Computed values

1. WSSe (Cm): PBE+D3(BJ) mean interlayer spacing ⟨d⟩ 6.244 Å
2. hafnium tin selenide HfSnSe4 (P2/m): PBE+D3(BJ) mean interlayer spacing ⟨d⟩ 6.021 Å